| Crystal | Symmetry | Case | experiment | Theory | Result |
|---|---|---|---|---|---|
| MoNa₂O₂Se₂ | C2/c | - | - | r2SCAN meta-GGA | Hill shear modulus 7.26 GPa; E_Hill 18.72 GPa; ν_VRH 0.290; polycrystalline longitudinal sound velocity 2.671 km s⁻¹; S-wave velocity of the polycrystalline material 1.454 km s⁻¹ |
| Sn₂AsTe | R-3m | - | - | MACE-MPA-0 (machine-learned potential) | bulk modulus 48 GPa |
| cesium tin chloride (CsSnCl₃) | I4/mcm | - | - | MACE-MPA-0 (machine-learned potential) | ΔE_f -1.57 eV per atom |
| CaBa₂O₃ | Immm | - | - | r2SCAN meta-GGA | ΔE_f -2.87 eV per atom |
| Pt₃Fe₂ | I4/mmm | - | - | PBEsol+SOC | net magnetization 1.36 Bohr magnetons per atom |
| SiO2 | Ibam | -1.2% uniaxial strain along [100] | unstrained SiO2 (amorphous, fused quartz): density = 2200 kg/m³ (298 K) | r2SCAN meta-GGA | lattice constant a 4.791 Å; lattice parameter b 10.75 Å; lattice constant c 8.929 Å; density ρ 2.602 g/cm³; average nearest-neighbor distance ⟨d_NN⟩ 1.609 Å; shortest O–neighbor distance in the first coordination shell 1.606 Å |
| AlIr₂Mo | P4/mmm | - | - | r2SCAN meta-GGA | Debye temperature from elastic constants 465.6 K |
| Mg₅SrP₄ | P-3m1 | - | - | DFT (PBEsol) | directionally averaged hole effective mass (harmonic mean) 0.303 mₑ; Hill shear modulus 34.43 GPa; E_Hill 86.91 GPa; second-order elastic constant C11 111.7 GPa; second-order elastic constant C12 49.38 GPa |